compound & space group & case & theory & remark & result \\
\hline
La2Zn6Sn3 & P-62m & - & DFT (r2SCAN) & - & density of states within about 0.4 eV of the Fermi level 0.199 states/eV per atom \\
NbMoTe$_{4}$ & P$\bar{6}$m2, no. 187 & $\mathrm{W_{Mo}}$ center, 1 in 4 & rVV10 & - & density of states within about 0.4 eV of the Fermi level 0.456 states/eV per atom \\
NiCoSi$_{4}$ & P4/mmm, no. 123 & neutral $\mathrm{Co_{Si}}$ center, 24-atom cell & DFT (PBEsol) & - & density of states within about 0.4 eV of the Fermi level 0.371 states/eV per atom; spin polarisation near the Fermi level -8.29 %; largest spin moment on one atom 1.214 μB \\
Bi$_{5}$Si$_{3}$ & Pm$\bar{3}$m, no. 221 & - & DFT (PBEsol) & doubtful & density of states within about 0.4 eV of the Fermi level 0.493 states/eV per atom \\
bcc indium metal & - & $\mathrm{Pb_{In}}$ center, 1 in 32 & DFT (r2SCAN) & doubtful & density of states within about 0.4 eV of the Fermi level 0.556 states/eV per atom \\
Nb3CP2 & R32 & neutral O interstitial, 24-atom cell & DFT (r2SCAN) & - & density of states within about 0.4 eV of the Fermi level 0.440 states/eV per atom \\
ReMoS$_{4}$ & - & 2D slab & DFT (r2SCAN) & - & density of states within about 0.4 eV of the Fermi level 0.391 states/eV per atom \\
Sn$_{4}$Au$_{3}$InCu$_{4}$ & P4mm, no. 99 & $\mathrm{Pd_{Au}}$ center (site 3 of 3), 1 in 6 & DFT (PBEsol) & - & density of states within about 0.4 eV of the Fermi level 0.355 states/eV per atom \\
GaIn$_{2}$As$_{2}$Sb & P3m1, no. 156 & $\mathrm{Te_{As}}$ center (next to 4 In), 1 in 8 & SCAN & - & density of states within about 0.4 eV of the Fermi level 0.125 states/eV per atom \\
ZrSeTe & - & $\mathrm{Bi_{Te}}$ center in a sheet, under -2% of biaxial strain in its plane, 8.33% Bi & DFT (PBE) & - & density of states within about 0.4 eV of the Fermi level 0.335 states/eV per atom \\
MoTiSi & Ima2, no. 46 & $\mathrm{Ta_{Mo}}$ center, 25% Ta & DFT (r2SCAN) & - & density of states within about 0.4 eV of the Fermi level 0.665 states/eV per atom \\
SnSi$_{5}$Ge$_{5}$C & Pm, no. 6 & $\mathrm{In_{Si}}$ center (site 1 of 5), 1 in 10 & DFT (PBEsol) & - & density of states within about 0.4 eV of the Fermi level 0.125 states/eV per atom \\